DFT results

| Compound | Symmetry | Theory | Result |
|---|---|---|---|
| MnRh$_{5}$Zn$_{4}$ | P4/mmm | r²SCAN | shortest Rh–Zn bond length 2.58 Å; shortest Mn–Rh bond length 2.60 Å |
| Ba$_{2}$PtO$_{4}$ | I4/mmm | r²SCAN | shortest Pt–O bond length 2.04 Å; shortest Ba–O bond length 2.65 Å |
| NiAuIn | Imma | r²SCAN | shortest Ni–Au bond length 2.63 Å; shortest Ni–In bond length 2.63 Å |
| V$_{12}$CuAl$_{3}$ | Pmmm | r²SCAN | shortest V–V bond length 2.27 Å; shortest V–Cu bond length 2.64 Å; shortest V–Al bond length 2.65 Å |